DFT results

rhombohedral SnGeTe2 in R-3m, rhombohedral by LDA → formation energy -0.2 eV per atom
Sn6GeSi3 in R3m, +3% biaxial strain in the (0001) plane, other dimensions held by r2SCAN (remark: doubtful: the k-mesh, or the interpolation on it, may be too coarse) → density of states within about 0.2 eV of the Fermi level 0.071 states/eV per atom
tetragonal BeCd4Te5 in I-4, tetragonal by v2-sregTM → theoretical band gap 1.5 eV
TaNi4Al5 in P4/mmm by HSE06 → density of states within about 0.2 eV of the Fermi level 0.229 states/eV per atom
monoclinic Lu2NiZnO6 in C2/m, monoclinic by Hartree-Fock → theoretical band gap 11.1 eV
monoclinic PtNb2Se6 in C2/m, monoclinic, +1.6% equibiaxial strain in (010) by r2SCAN-L → density of states within about 0.2 eV of the Fermi level 0.184 states/eV per atom
triclinic Cu2ZnSnS2Se2 in P1, triclinic, P1 configuration, 67% heteroatomic pairs by PBEsol → energy relative to the C2 order -3.188 meV/atom
rhombohedral Nb2TiTa2C5 in R3m, rhombohedral by PET-MAD-S 1.6 (machine-learned potential) → volume 11 Å³ per atom
Sr2MgCl6 in C2/m by HSE06+D3(BJ) → theoretical smallest direct gap 5.688 eV
trigonal Sc2In3YN6 in P3m1, trigonal by PBEsol → static dielectric constant 43
monoclinic RbRuS2 in C2/c, monoclinic, under 1.5 GPa pressure by r2SCAN → longest distance from Rb to its first shell of neighbours 3.460 Å, change in volume -5.660 %
orthorhombic Hf5Ir in Cmmm, orthorhombic, under 4 GPa pressure by r2SCAN → density of states within about 0.2 eV of the Fermi level 1.110 states/eV per atom
hexagonal BaGe2 in P6/mmm, hexagonal by rVV10+SOC → formation energy -0.5 eV per atom
orthorhombic perovskite YScO3, +1.5% [100] uniaxial strain by DD-PBE0 → theoretical band gap 6.5 eV; vs experiment: YScO3 (amorphous): band gap 6.0 eV (film)
triclinic C4H10Te in P1, triclinic by PET-OMat-S+D3(BJ) (machine-learned potential) → volume 10 Å³ per atom
orthorhombic Sc4N in Cmce, orthorhombic by PBEsol → density of states within about 0.2 eV of the Fermi level 1.809 states/eV per atom
Ca2TiRh3 in R-3m by r2SCAN → lattice constant a 5.699 Å, lattice constant c 11.68 Å, density 6.621 g/cm³, mean distance to the nearest neighbour 2.674 Å, shortest distance from Rh to its first shell of neighbours 2.549 Å, longest distance from Rh to its first shell of neighbours 3.210 Å
La4Y4SnGe3C2 in Amm2 by PBEsol → formation energy -0.7 eV per atom
tetragonal CaAuGa6 in P4/mmm, tetragonal by r2SCAN → lattice constant a 4.410 Å, lattice constant c 8.032 Å, density 6.968 g/cm³, mean distance to the nearest neighbour 2.651 Å, shortest distance from Ca to its first shell of neighbours 3.346 Å, longest distance from Ca to its first shell of neighbours 3.395 Å
orthorhombic CaCu3InS4 in Ama2, orthorhombic by rSCAN → theoretical smallest direct gap 1.144 eV
rhombohedral NbSi3C4 in R3m, rhombohedral by r2SCAN → volume 11 Å³ per atom
KRhSe2 in R-3m by PBEsol (remark: doubtful) → static dielectric constant 15
tetragonal Ag5HCl4 in I4/mmm, tetragonal by PET-MAD-S 1.6 (machine-learned potential) (remark: without LO-TO splitting) → highest zone-center phonon 1564 cm⁻¹
tetragonal Ta7Ru in I4/mmm, tetragonal by PET-OMat-S (machine-learned potential) → lowest optical phonon at the zone centre (negative if imaginary) 103.3 cm⁻¹